First-principles data

Q: What does PET-OMat-S (machine-learned potential) give for B2 AuMg [Pm-3m] (+3.6% uniaxial strain parallel to [001])?
A: The lowest ω_opt(Γ) (< 0 if imaginary) is 182.4 cm-1.